| compound | space group | system | method | remark | result |
|---|---|---|---|---|---|
| tetragonal SnGe | I-4m2 | +3.6% uniaxial strain along [110] | GFN1-xTB (tight binding) | - | energy relative to the unstrained cell 8.059 meV/atom; uniaxial stress, positive in tension 3.562 GPa |
| MgCu2 | I4/mmm | -3% uniaxial strain along [100] | PBE+D3(BJ) | doubtful | energy relative to the unstrained cell -1.794 meV/atom |
| orthorhombic Sr2HfTiO6 | Amm2 | -1% biaxial strain in the (001) plane | SevenNet-0 (machine-learned potential) | - | energy relative to the unstrained cell 2.535 meV/atom; mean in-plane stress, positive in tension -3.054 GPa |
| monoclinic MgZn2O3 | Cm | -1% biaxial strain in the (010) plane | MACE-MPA-0+D3(BJ) (machine-learned potential) | - | energy relative to the unstrained cell 1.282 meV/atom; mean in-plane stress, positive in tension -1.676 GPa |
| triclinic KMoS2 | P-1 | +1% uniaxial strain along [100] | PBEsol | - | energy relative to the unstrained cell 0.681 meV/atom; uniaxial stress, positive in tension 1.335 GPa |
| Bi2Te2Se | - | sheet, -0.8% biaxial strain in its plane | PET-MAD-S 1.6 (machine-learned potential) | - | energy relative to the unstrained cell 0.877 meV/atom; mean in-plane stress, positive in tension -0.556 N/m |
| monoclinic Na2H2OS | Pm | +1.6% uniaxial strain along [001] | LDA | - | energy relative to the unstrained cell 0.198 meV/atom; uniaxial stress, positive in tension 0.329 GPa |
| orthorhombic Zr2MoRu3Si3 | Amm2 | -1% uniaxial strain along [100] | PET-OMat-S (machine-learned potential) | - | energy relative to the unstrained cell 0.708 meV/atom; uniaxial stress, positive in tension -1.092 GPa |
| Li2O | Fm-3m | +1.6% biaxial strain in the (111) plane, other dimensions held | r2SCAN | - | energy relative to the unstrained cell 2.678 meV/atom; mean in-plane stress, positive in tension 3.349 GPa |
| CrB-type CaSi | Cmcm | -1% uniaxial strain along [010] | SevenNet-l3i5 (machine-learned potential) | - | energy relative to the unstrained cell 0.628 meV/atom; uniaxial stress, positive in tension -0.851 GPa |
| orthorhombic HfTiC2 | Pmmn | +2.25% biaxial strain in the (010) plane, other dimensions held | PBE | doubtful | energy relative to the unstrained cell 19.34 meV/atom |
| HfTiS2Se2 | - | sheet, +3% biaxial strain in its plane | PET-OMat-S (machine-learned potential) | - | energy relative to the unstrained cell 16.53 meV/atom; mean in-plane stress, positive in tension 2.239 N/m |
| K2OsBr6 | Fm-3m | +1% uniaxial strain along [001] | PET-OMat-S (machine-learned potential) | - | energy relative to the unstrained cell 0.112 meV/atom; uniaxial stress, positive in tension 0.104 GPa |
| monoclinic W3Mo5 | C2/m | +6.75% shear strain between [001] and [010] | EAM (force field) | - | energy relative to the unstrained cell 31.35 meV/atom; shear stress 9.245 GPa |
| orthorhombic TiWO5 | Amm2 | +4.5% uniaxial strain along [001], other dimensions held | r2SCAN | - | energy relative to the unstrained cell 20.47 meV/atom; uniaxial stress, positive in tension 10.17 GPa |
| tetragonal Ir5Sn7 | I4mm | +3% uniaxial strain along [001] | PBE | - | energy relative to the unstrained cell 9.371 meV/atom; uniaxial stress, positive in tension 5.038 GPa |